DFT results

r²SCAN+rVV10//rev-vdW-DF2 run on dissociation of adsorbed CHNH2 into adsorbed CNH2 and H on Ru(0001) (remark: the same calculation in rev-vdW-DF2 missed its lab check) finished: activation barrier from the adsorbed reactant = 0.03 eV